According to r2SCAN, Ag1 Be8 Cd15 O24 (space group P1) has a shear modulus G of 42 GPa and a tensile modulus of 114 GPa.
According to r2SCAN, Nb1 Ni6 Te2 (space group I4mm) has a shear modulus G of 52 GPa and a tensile modulus of 137 GPa.
At the r2SCAN level, Ge3Te4 (space group R-3m) shows a shear modulus G of 7 GPa and a tensile modulus of 19 GPa.
At the r2SCAN level, Re2RhPt8 (space group C2/m) shows a shear modulus G of 119 GPa and a tensile modulus of 314 GPa.
At the r2SCAN level, rhombohedral AgSbTe2 shows a shear modulus G of 20 GPa and a tensile modulus of 53 GPa.
At the r2SCAN level, FeRu (space group Pm-3m) shows a shear modulus G of 115 GPa and a tensile modulus of 296 GPa.
According to r2SCAN+rVV10, Al2 Ba1 Se2 Te2 (space group Cccm) has a shear modulus G of 15 GPa and a tensile modulus of 38 GPa.
According to r2SCAN, Ba1 Ga1 O6 Sr1 Ta1 (space group F-43m) has a shear modulus G of 99 GPa and a tensile modulus of 250 GPa.
At the r2SCAN level, Ge6 Sc1 V6 (space group P6/mmm) shows a shear modulus G of 108 GPa and a tensile modulus of 262 GPa.
According to r2SCAN, Nb3Pt (space group Fm-3m) has a shear modulus G of 76 GPa and a tensile modulus of 205 GPa.
According to r2SCAN, Co3 Ni8 (space group C2/m) has a shear modulus G of 102 GPa and a tensile modulus of 265 GPa.
At the r2SCAN+rVV10 level, Ga2 I6 Pb1 (space group R3) shows a shear modulus G of 6 GPa and a tensile modulus of 16 GPa.